formula	system	method	nearest Ni neighbor distance of the Cu solute [Å]	nearest Al neighbor distance of the Cu solute [Å]	Cu solute charge from Bader analysis [e]	Voronoi cell volume of the Cu solute [Å^3]
Σ3 (111)[1-10] symmetric tilt CSL boundary in CsCl-type NiAl with Al substituted by Cu	lowest-energy site, one solute atom per 0.57 nm²	DFT (r2SCAN)	2.37	2.75	-0.13	11.7